Calculated properties

DyAl3 (Pm-3m, No. 221) was studied in r²SCAN, where its reflectance (450 nm) equals 64 %, its reflectance (550 nm) equals 60 %, its reflectance (633 nm) equals 60 % and its reflectance (650 nm) equals 59 %.